{"formula": "SiH2I adsorbate on Si-terminated NbSi2(10-12) bearing 5.2 I atoms nm⁻²", "case": "1.53 nm² cell", "xc": "RPBE//rev-vdW-DF2", "remark": "the same calculation in rev-vdW-DF2 missed its lab check on clean surfaces; the surface itself rearranges; an adsorbed state may be short-lived; a bond is so stretched that an adsorbate may be little more than its pieces; the clean surface was searched harder than the layer", "shift in adsorption energy vs. the clean surface (positive if weaker) [eV]": 0.63}
{"formula": "Pt(111) (clean surface)", "case": "C atom (bonded to 3 H and C) of intact adsorbed acetic acid, coverage 0.94 per nm²", "xc": "r2SCAN ΔSCF on r2SCAN+rVV10 geometries", "remark": "not checked against measurements; the hole is probably overscreened in this small cell; a charge-transfer final state, so the main line may lie higher", "work-function-corrected C 1s BE shift (adsorbate-free surface Φ added) relative to C bonded to 3 H and C in gas-phase AcOH [eV]": -0.28, "final-state contribution ΔE_final to the C 1s BE shift from C bonded to 3 H and C in gaseous AcOH (vacuum-referenced by adding the adsorbate-free surface's work function) [eV]": -1.65}
{"formula": "C on Si's site near the interface of nitrided SiO2 on the polar faces of 4H-SiC", "case": "3.9 Å into the 4H-SiC from interface 2, the C face, (000-1), of 4H-SiC against nitrided SiO2, at a site bonded to 4 C", "xc": "DFT-HSE06", "remark": "one site in one model; one charge is only metastable; this method missed its lab check", "position of the +1/0 charge transition level relative to the valence-band maximum of 4H-SiC [eV]": -0.28, "ε(+1/0) relative to the conduction band minimum of 4H-SiC, measured downward [eV]": 3.41, "thermodynamic transition level ε(+1/0) relative to the valence band maximum of amorphous SiO2 [eV]": 2.04, "depth of the (+1/0) defect level below the conduction band edge of amorphous SiO2 [eV]": 5.43, "position of the 0/-1 charge transition level relative to the valence-band maximum of 4H-SiC [eV]": 3.71, "ε(0/-1) relative to the conduction band minimum of 4H-SiC, measured downward [eV]": -0.58}
{"formula": "gas-phase reaction (C5H5)Rh(CH2CHCHCH2) + CH3CH2OH → Rh(CH2CHCHCH2)(CH3CH2O) + cyclopentadiene", "xc": "ωB97X-D3(BJ)", "ΔS‡ (298 K, 1 bar, singlet path, vs. separated reactants) [J/(mol K)]": -166.0, "ZPE contribution to ΔH‡ relative to the separated reactants on the singlet surface [kJ/mol]": -11.6}
{"formula": "atomic N adsorbed on α-quartz SiO2(10-10) with 7.6 vicinal silanols per nm²", "case": "coverage 0.76 per nm²", "xc": "r2SCAN+rVV10", "remark": "at best metastable, as a reacted form is lower in r2SCAN+rVV10; a bond of the surface opens", "adsorbate net charge from Bader analysis [e]": -0.67, "adsorption-induced change in vacuum level, ΔE_vac [eV]": -0.02, "absolute value of the Hirshfeld magnetic moment on the adsorbate [μ_B]": 0.68}
{"formula": "the reaction Zr(CH3)2Cp2* → Zr(CH2)(CH3)Cp2* + H* on Al-terminated D023-ZrAl3(110)", "xc": "RPBE//rev-vdW-DF2", "remark": "the barrier may be too low, as DFT didn't follow the whole path", "transition-state energy relative to the gas-phase reactant [eV]": 1.33}
{"formula": "unpassivated Pd(111) surface", "case": "reaction NH3 → NH2* + H* (dissociative adsorption), 1.05 nm² cell", "xc": "RPBE//r2SCAN+rVV10", "remark": "not checked against measurements; its electronic state is in doubt", "ΔE_ads before reaction (negative if bound) [eV]": -0.43, "energy change on going from the separated reactants to the product [eV]": 0.19}
{"formula": "gaseous HfCp(NMe2)", "case": "name: (cyclopentadienyl)(dimethylamido)hafnium", "xc": "G0W0@ωB97X-D3(BJ)//ωB97X-D3(BJ)", "remark": "not checked against measurements; spin-contaminated", "electron binding energy of occupied level 7, numbered downward from the highest with degenerate levels taken together [eV]": 13.5, "electron binding energy of occupied level 8, numbered downward from the highest with degenerate levels taken together [eV]": 13.8, "electron binding energy of occupied level 9, numbered downward from the highest with degenerate levels taken together [eV]": 14.7, "electron binding energy of occupied level 10, numbered downward from the highest with degenerate levels taken together [eV]": 15.3, "electron binding energy of occupied level 11, numbered downward from the highest with degenerate levels taken together [eV]": 17.6, "electron binding energy of occupied level 12, numbered downward from the highest with degenerate levels taken together [eV]": 18.0}